Formula  Symmetry  System  Theory  Result
orthorhombic AlAsGaP  I212121  -  r2SCAN+D3(BJ)-ATM  average volume per atom 21 A^3/atom
AuIn2  -  (110)-cut slab, film thickness ~9 Å  PBE  average DOS within approximately ±0.2 eV of the Fermi level 0.398 states/eV per atom